Within r²SCAN, Sb4Se3Te3(010) surface (C2/m) (8.3 Å film) is found to have a computed lowest direct band-gap energy E_dir of 1.084 eV. A substitutional Ge impurity at the Bi site (Ge_Bi) in BiTaS4 (P-6m2) (1 in 4) was studied in MACE-MPA-0 (machine-learned potential) (remark: doubtful: it includes the strain energy of another functional's geometry), where its substitution energy equals -0.3 eV. Within GGA-PBEsol, the (11-20) surface of InAlO3 (R3m) (6.5 Å film) is found to have an EA of 4.9 eV. Fe3Pt3Pd2Ni4 (Pmm2) was studied in GGA-PBEsol, where its electronic density of states near the Fermi level (within about 0.4 eV) equals 0.948 states/eV per atom, its spin polarization ratio near the Fermi energy equals -51.50 % and its highest spin moment of any atom equals 3.189 Bohr magnetons. The (110) surface of orthorhombic CrVO4 (Cmcm) (9.2 Å film) was studied in GGA-PBEsol, where its net spin moment equals 0.5 μB/atom. AgBiAsI (R3m) was studied in GGA-PBE, where its computed HOMO-LUMO energy gap ΔE_HL equals 0.084 eV. A 2D sheet of GeTiO3 (R-3) (2 layers) was studied in DFT-LDA, where its energy of cleavage equals 0.2 J m⁻². Within DFT-LDA, Heusler LuAu2In is found to have an electronic density of states near the Fermi level (within about 0.4 eV) of 0.380 states/eV per atom.